{"formula": "K2AgInCl6", "sg": "Fm-3m", "xc": "LDA", "E_f [eV/atom]": -1.55}
{"formula": "ordered Hf₀.₅Zr₀.₂₅Ti₀.₂₅Se₂", "sg": "P3̄m1, No. 164", "xc": "r2SCAN+D3(BJ)", "E_f [eV/atom]": -1.49}
{"formula": "ordered Hf₀.₁₂₅Zr₀.₁₂₅Ti₀.₇₅N", "sg": "Amm2, No. 38", "xc": "revPBE", "E_f [eV/atom]": -1.76}
{"formula": "Sb₂S₃", "case": "2D form", "xc": "PBE+D3", "E_f [eV/atom]": -0.22}
{"formula": "ordered GeS₀.₅Se₀.₅", "sg": "P2₁/m, No. 11", "xc": "PET-OMat-S (machine-learned potential)", "remark": "doubtful: it includes the strain energy of another functional's geometry", "E_f [eV/atom]": -0.23}
{"formula": "ordered In₀.₅Ga₀.₅S", "sg": "P6₃mc, No. 186", "xc": "PBE+D3(BJ)", "E_f [eV/atom]": -0.63}
{"formula": "ordered Zr₀.₅Ti₀.₅TeSe", "case": "2D form", "xc": "PBE", "E_f [eV/atom]": -0.99}
{"formula": "Th-Pd compound ThPd", "sg": "Pnma, No. 62", "xc": "r2SCAN", "E_f [eV/atom]": -0.78}
{"formula": "ordered In₀.₄Ga₀.₆As", "sg": "Cm, No. 8", "xc": "PBEsol", "E_f [eV/atom]": -0.25}
{"formula": "sodium silver chloride NaAgCl₂", "sg": "P4/mmm, No. 123", "xc": "r2SCAN", "remark": "doubtful: it includes the strain energy of another functional's geometry", "E_f [eV/atom]": -1.36}
{"formula": "tungsten hafnium oxide WHfO₄", "sg": "Pmmm, No. 47", "xc": "optB86b-vdW", "remark": "doubtful: it includes the strain energy of another functional's geometry", "E_f [eV/atom]": -2.75}
{"formula": "L12 PdCu₃", "xc": "MACE-MPA-0 (machine-learned potential)", "E_f [eV/atom]": -0.11}